{"compound": "isolated neutral C–Zn diatomic system", "system": "zero of energy at infinitely separated atoms, lowest electronic state obtained", "method": "scalar-relativistic CCSD(T)", "remark": "not checked against measurements", "two-body interaction energy at 0.9 Å separation [eV]": 43.62, "two-body interaction energy at 1 Å separation [eV]": 27.87, "two-body interaction energy at 1.1 Å separation [eV]": 17.51, "two-body interaction energy at 1.2 Å separation [eV]": 10.64, "two-body interaction energy at 1.3 Å separation [eV]": 6.099, "two-body interaction energy at 1.4 Å separation [eV]": 3.298}
{"compound": "isolated neutral Ni–Tl diatomic system", "system": "zero of energy at infinitely separated atoms, lowest electronic state obtained", "method": "scalar-relativistic MP2", "remark": "not checked against measurements; lacks spin-orbit coupling, which matters here", "two-body interaction energy at 1 Å separation [eV]": 185.7, "two-body interaction energy at 1.1 Å separation [eV]": 118.8, "two-body interaction energy at 1.2 Å separation [eV]": 75.47, "two-body interaction energy at 1.3 Å separation [eV]": 47.16, "two-body interaction energy at 1.4 Å separation [eV]": 29.06, "two-body interaction energy at 2.2 Å separation [eV]": -1.436}
{"compound": "isolated neutral Cr–Pb diatomic system", "system": "zero of energy at infinitely separated atoms, lowest electronic state obtained", "method": "scalar-relativistic ωB97M-V", "remark": "not checked against measurements; lacks spin-orbit coupling, which matters here", "two-body interaction energy at 1 Å separation [eV]": 191.0, "two-body interaction energy at 1.1 Å separation [eV]": 127.7, "two-body interaction energy at 1.2 Å separation [eV]": 86.17, "two-body interaction energy at 1.3 Å separation [eV]": 57.95, "two-body interaction energy at 1.4 Å separation [eV]": 38.37, "two-body interaction energy at 1.5 Å separation [eV]": 25.29}
{"compound": "an isolated pair of neutral Mg and Sc atoms", "system": "lowest electronic state found, relative to the separate atoms", "method": "scalar-relativistic Hartree-Fock", "remark": "not checked against measurements", "two-body interaction energy at 0.45 Å separation [eV]": 819.6, "two-body interaction energy at 0.5 Å separation [eV]": 601.4, "two-body interaction energy at 0.6 Å separation [eV]": 348.2, "two-body interaction energy at 0.7 Å separation [eV]": 220.7, "two-body interaction energy at 0.8 Å separation [eV]": 150.0, "two-body interaction energy at 0.9 Å separation [eV]": 105.8}
{"compound": "an isolated pair of neutral B and Re atoms", "system": "lowest electronic state found, relative to the separate atoms", "method": "scalar-relativistic MP2", "remark": "not checked against measurements; lacks spin-orbit coupling, which matters here", "two-body interaction energy at 1.3 Å separation [eV]": 5.213, "two-body interaction energy at 1.4 Å separation [eV]": 1.137, "two-body interaction energy at 1.5 Å separation [eV]": -1.227, "two-body interaction energy at 1.6 Å separation [eV]": -2.277}
{"compound": "an isolated pair of neutral He and Nb atoms", "system": "lowest electronic state found, relative to the separate atoms", "method": "scalar-relativistic PBE0", "remark": "not checked against measurements", "two-body interaction energy at 0.07 Å separation [eV]": 9746.3, "two-body interaction energy at 0.1 Å separation [eV]": 5695.5, "two-body interaction energy at 0.125 Å separation [eV]": 3945.8, "two-body interaction energy at 0.15 Å separation [eV]": 2859.1, "two-body interaction energy at 0.2 Å separation [eV]": 1661.6, "two-body interaction energy at 0.25 Å separation [eV]": 1073.9}
{"compound": "free pair of neutral scandium atoms", "system": "zero of energy at infinitely separated atoms, lowest electronic state obtained", "method": "scalar-relativistic r2SCAN", "remark": "not checked against measurements", "two-body interaction energy at 0.2 Å separation [eV]": 8483.4, "two-body interaction energy at 0.25 Å separation [eV]": 5375.2, "two-body interaction energy at 0.3 Å separation [eV]": 3531.5, "two-body interaction energy at 0.35 Å separation [eV]": 2408.8, "two-body interaction energy at 0.4 Å separation [eV]": 1686.9, "two-body interaction energy at 0.45 Å separation [eV]": 1216.4}
{"compound": "isolated neutral V–Lu diatomic system", "system": "zero of energy at infinitely separated atoms, lowest electronic state obtained", "method": "scalar-relativistic LDA", "remark": "not checked against measurements", "two-body interaction energy at 1.3 Å separation [eV]": 25.47, "two-body interaction energy at 1.4 Å separation [eV]": 14.17, "two-body interaction energy at 1.5 Å separation [eV]": 7.256, "two-body interaction energy at 1.6 Å separation [eV]": 3.160, "two-body interaction energy at 1.8 Å separation [eV]": -0.522, "two-body interaction energy at 2 Å separation [eV]": -1.836}
{"compound": "an isolated pair of neutral Be and Al atoms", "system": "lowest electronic state found, relative to the separate atoms", "method": "scalar-relativistic MP2", "remark": "not checked against measurements", "two-body interaction energy at 0.6 Å separation [eV]": 107.5, "two-body interaction energy at 0.7 Å separation [eV]": 66.91, "two-body interaction energy at 0.8 Å separation [eV]": 44.33, "two-body interaction energy at 0.9 Å separation [eV]": 30.98, "two-body interaction energy at 1 Å separation [eV]": 22.44, "two-body interaction energy at 1.1 Å separation [eV]": 16.50}
{"compound": "isolated neutral C–Tc diatomic system", "system": "zero of energy at infinitely separated atoms, lowest electronic state obtained", "method": "scalar-relativistic LDA", "remark": "not checked against measurements", "two-body interaction energy at 1 Å separation [eV]": 25.55, "two-body interaction energy at 1.1 Å separation [eV]": 10.49, "two-body interaction energy at 1.2 Å separation [eV]": 1.779, "two-body interaction energy at 1.3 Å separation [eV]": -3.230, "two-body interaction energy at 1.4 Å separation [eV]": -6.107}
{"compound": "an isolated pair of neutral Si and Tl atoms", "system": "lowest electronic state found, relative to the separate atoms", "method": "scalar-relativistic ωB97M-V", "remark": "not checked against measurements; lacks spin-orbit coupling, which matters here", "two-body interaction energy at 1 Å separation [eV]": 136.4, "two-body interaction energy at 1.1 Å separation [eV]": 87.04, "two-body interaction energy at 1.2 Å separation [eV]": 56.47, "two-body interaction energy at 1.3 Å separation [eV]": 37.00, "two-body interaction energy at 1.4 Å separation [eV]": 24.26, "two-body interaction energy at 1.5 Å separation [eV]": 15.75}
{"compound": "isolated neutral Rb–Te diatomic system", "system": "zero of energy at infinitely separated atoms, lowest electronic state obtained", "method": "scalar-relativistic CCSD(T)", "remark": "not checked against measurements", "two-body interaction energy at 2.6 Å separation [eV]": -0.965}